{"compound": "SiO₂ on polar 4H-SiC surfaces", "system": "Si vacancy with added 4 H (charge 0; 3.2 Å into the 4H-SiC from the interface at the Si face (0001) of 4H-SiC; nearest its centre are H at 1.0 Å, H at 1.0 Å and H at 1.0 Å) in a stack", "method": "PBEsol on HSE06 geometries", "remark": "atoms' shifts narrowly missed their lab check; one small model of the interface", "initial-state C 1s binding energy shift due to the defect, for a single atom 2.0 Å from the defect centre [eV]": -0.22, "defect-induced C 1s core-level binding energy shift (initial-state approximation, mean of 2 atoms at 2.1 Å from the defect centre) [eV]": -0.25, "initial-state C 1s binding energy shift due to the defect, for a single atom 2.2 Å from the defect centre [eV]": -0.21, "initial-state ΔBE(Si 2p) due to the defect (avg. of 5 atoms, lower ΔBE of 2 site types 3.1 Å from defect center) [eV]": -0.09, "defect-induced Si 2p BE shift without final-state effects (mean of 2 atoms 3.1 Å from the defect center, higher signed value of the 2 site types there) [eV]": -0.04, "initial-state ΔBE(Si 2p) due to the defect (avg. of 3 atoms, lower ΔBE of 2 site types 3.2 Å from defect center) [eV]": -0.09}